Task: estimate the r2SCAN+rVV10 result for Ta2Re2S3Te5 (space group P3m1) (remark: doubtful).
Answer: maximum spin magnetic moment on a single atom 0.800 μ_B